According to r2SCAN+SOC, rhombohedral AgZn2Ga intermetallic in R3m, No. 160 has a formation energy of 0.03 eV/atom.
At the r2SCAN meta-GGA level, SnSi3Ge6 in Cm shows a formation energy of 0.04 eV/atom.